DFT results

gaseous RuO3(OSi(OSiH3)3)(CH3) was studied in ωB97X-D3(BJ) (remark: a species has a lower, rearranged form), where its dipole moment μ equals 1.62 D.

An O atom (bonded to 3 In and 1 Ga; 2.93 Å from the defect) at interstitial H (charge +1; as a hydroxyl; nearest metals Ga at 2.3 Å, Ga at 2.3 Å, Zn at 2.5 Å, In at 2.9 Å and In at 3.0 Å) in low-density amorphous InGaZnO4 (5.53 g/cm³) was studied in HSE06 on r2SCAN geometries (remark: such values missed their lab check; a learned potential made the glass; includes a lasting rearrangement of the glass), where its ¹⁷O QCC (C_Q) equals 3.04 MHz.

the gas-phase dissociative electron attachment e⁻ + Co(CO)(NO)(PH3) → Co(CO)(NO)⁻ + PH3 was studied in B2GP-PLYP-D3(BJ)//ωB97X-D3(BJ) (remark: not checked against measurements), where its thermochemical threshold at 0 K equals -0.06 eV.

Within CCSD(T)//ωB97X-D3(BJ), the gas-phase ion-pair formation e⁻ + SiMe2(NH2) → SiMe2⁺ + NH2⁻ + e⁻ (remark: not checked against measurements) is found to have a thermochemical threshold at 0 K of 10.52 eV.

Si-doped InAs (F-43m, 6.6×10²⁰ cm⁻³, 3.7% of In sites substituted) (periodically repeated neutral impurity, at the pure host's r2SCAN+rVV10 lattice constants, SOC not included) was studied in DFT-r2SCAN (remark: not checked against measurements), where its VBM shift upon doping, with host-core alignment equals -0.056 eV, its unfolded spectral weight of the valence band maximum equals 96 %, its silicon character of the valence band edge equals 0.2 %, its doping-induced conduction band edge shift (aligned at the host cores) equals -0.165 eV, its conduction-band-edge spectral weight after doping equals 92 % and its projection of the CBM state onto Si equals 3.5 %.

Sn-doped monoclinic Hf0.5Zr0.5O2 (P21/c) with 6.25% of cation sites substituted (fully relaxed, single Hf15Zr15Sn2O64 SQS) was studied in DFT (LDA) (remark: not checked against measurements), where its average high-frequency dielectric constant ε_∞ equals 5.13.

Within RPBE ΔSCF on r2SCAN+rVV10 geometries, a surface Mo atom (bonded to 10 Mo, and to C and Al of the adsorbate; 0.1 Å above the adsorbate-free surface's top heavy atom; one of 3 alike) beside intact adsorbed AlMe3 on bare Mo(110) (coverage 0.89 per nm²) (remark: its lab check passed, but had no case like this; at best metastable, as a reacted form is lower) is found to have a Mo 3d5/2 core-level binding energy relative to E_F (calibrated against one experimental peak) of 227.74 eV and a Mo 3d5/2 BE shift from the substrate signal of -0.16 eV.

A Si atom (bonded to 3 O at 1.58 to 1.63 Å and 1 F at 1.59 Å; bonded to the added F; 4.4 Å into the amorphous SiO2 from the interface) at an O vacancy with added F (charge -1; 3.8 Å into the amorphous SiO2 from the interface) in a stack of SiO2 on Si0.75Ge0.25(001) pseudomorphic to Si was studied in PBEsol ΔSCF on HSE06 geometries (remark: atoms' shifts narrowly missed their lab check; one small model of the interface; the alloy is an ordered stand-in; the frozen core made Si's shifts 12% too large in test molecules; includes this model's interface dipole), where its Si 2p XPS chemical shift relative to the average binding energy inside defect-free Si0.75Ge0.25 equals 3.60 eV, its Si 2p core-level shift in the initial-state approximation, relative to the average for atoms inside the Si0.75Ge0.25 in the absence of the defect equals 1.35 eV and its Si 2p CLS, final-state term (zero at the mean line inside defect-free Si0.75Ge0.25) equals 2.25 eV.

an O vacancy near the o-Hf0.5Zr0.5O2(100)/a-SiO2 interface (o-Hf0.5Zr0.5O2, 5.7 Å from interface 2, 2×Hf + 1×Zr coordination) was studied in DFT-r2SCAN (remark: one site in one model; a nearby site is lower; a lower state of another sort isn't counted; the same calculation in HSE06 missed its lab check), where its effective electron correlation energy, U_eff, of the defect in charge state 0 equals 0.96 eV.

Within RPBE, GaN (P63mc, No. 186) (wurtzite phase, under pure shear stress on the (10-10) plane in the [0001] direction) is found to have a true shear stress at a shear strain of 21% of 17.2 GPa, a true shear stress at a shear strain of 24.5% of 19.5 GPa, a true shear stress at a shear strain of 28% of 21.5 GPa, a true shear stress at a shear strain of 31.5% of 22.8 GPa and a true shear stress at a shear strain of 32.4% of 22.8 GPa.

An Ir dopant on a Si site in alpha-quartz SiO2 (P3221, No. 154) (charge 0, spin 3/2, about C1 symmetry, nucleus: Si with 4 O at 1.61 to 1.62 Å, 3.18 Å from the atom with the most spin) was studied in DD-PBE0 on HSE06 geometries (remark: the isotropic part lacks core polarization), where its isotropic ²⁹Si hyperfine parameter A_iso equals -1.90 MHz and its anisotropic HF interaction constant b for ²⁹Si (defined by A∥ = a + 2b) equals -0.74 MHz.

Within B3LYP-D4/C-PCM, the second transition state for Ge–Si bond cleavage by aqueous F⁻ in the SiGe cluster model Ge(SiH3)3-SiH3 (3 further explicit waters, etchant at 1 mol/L, direct path with no adduct; at this point: Ge-O forms and H transfer) is found to have a germanium–silicon separation along the bond to the leaving group of 4.190 angstrom, an absolute value of the imaginary frequency of 974 cm^-1, a length of the forming Ge–O bond of 2.260 angstrom and a ∠(incoming group···central atom–leaving group) of 46 °.

the reaction Ru(PhEt)* → Ru(cyclo[C(CHCH3)CHCHCHCHCH])* + H* on Ru(0001) (PhEt: ethylbenzene) was studied in rev-vdW-DF2, where its d(C–H) at the transition state for the bond being cleaved equals 1.61 angstrom, its modulus of the imaginary harmonic frequency of the transition structure on a rigid slab equals 875 cm^-1, its Q_ads^TS (Bader, net) equals 0.00 e and its ZPE correction to the forward barrier equals -0.19 eV.

Within r2SCAN on r2SCAN+rVV10 geometries, a surface O atom (bonded to H and Al, and to Sn of the adsorbate; donating an H bond to O; 0.7 Å above the adsorbate-free surface's top heavy atom) beside intact adsorbed SnF4 on hydroxyl-terminated α-Al2O3(0001) at a bridging OH coverage of 15.3 nm⁻² (adsorbed at a surface density of 0.73 × 10¹⁴ per cm²) (remark: at best metastable, as a reacted form is lower; a bond of the surface opens) is found to have an O Bader charge (ground state) of -1.39 e and a Bader charge on core-ionised O, counting the hole's positive charge of -0.86 e.

An O atom (bonded to 3 In and 1 Ga; 3.97 Å from the defect) at interstitial H (charge +1; as a hydroxyl; nearest metals Ga at 2.4 Å, In at 2.4 Å, In at 2.7 Å, Zn at 2.8 Å and Zn at 3.0 Å) in amorphous mixed oxide of indium, gallium and zinc in the atomic proportions 2:1:2 was studied in LAK on r2SCAN geometries (remark: such values missed their lab check; a learned potential made the glass), where its ¹⁷O QCC (C_Q) equals -1.09 MHz.

Within ωB97M-V//PBE0-D3(BJ), gaseous Ni(dmap)2 (dmap: 1-dimethylamino-2-propoxide) (remark: a ground state's spin is unsure) is found to have an energy of the triplet relative to the singlet of 15.9 kJ/mol.